DFT results

RuV2 in I4/mmm, no. 139
functional: r²SCAN
electron-phonon resistivity at 300 K: 11 μΩ·cm

ThSbAs in P4/nmm, no. 129
functional: r²SCAN
electron-phonon resistivity at 300 K: 16 μΩ·cm

ThSnS in P4/nmm
functional: r²SCAN
electron-phonon resistivity at 300 K: 13 μΩ·cm

SnLa in Cmcm, no. 63
functional: r²SCAN
electron-phonon resistivity at 300 K: 61 μΩ·cm

Ga3PdBa in Cmcm, no. 63
functional: r²SCAN
electron-phonon resistivity at 300 K: 28 μΩ·cm

RhIn2 in Fm-3m
functional: GGA-PBEsol
electron-phonon resistivity at 300 K: 8 μΩ·cm

SnAlCu3 in P-6m2, no. 187
functional: r²SCAN
electron-phonon resistivity at 300 K: 6 μΩ·cm

YScSi2H2 in Amm2
functional: r²SCAN
electron-phonon resistivity at 300 K: 21 μΩ·cm